First-principles data

formula & space group & functional & ΔH_f [eV per atom] \\
\hline
MnCo3 & Pm-3m & PET-OMat-S (machine-learned potential) & 0.0 \\